Computed values

V2HfTa2C5 [Immm] was studied in r2SCAN meta-GGA, where its cell volume per atom equals 11 A^3/atom.
Co1 La2 O6 Ti1 [Fm-3m] (under 8 GPa pressure) was studied in GGA-PBEsol, where its net spin moment equals 0.1 μ_B/atom.
Within DFT-LDA, Hg2 Mg1 S1 Te2 [Imm2] (remark: doubtful: the pseudopotential, basis or grid may have caused an error) is found to have a lowest zone-center optical phonon frequency (negative if imaginary) of 10.04 cm-1.
C1 In2 P1 W2 [Amm2] (fixed W2In2BC cell) was studied in GGA-PBE, where its theoretical band-gap energy equals 0.0 eV.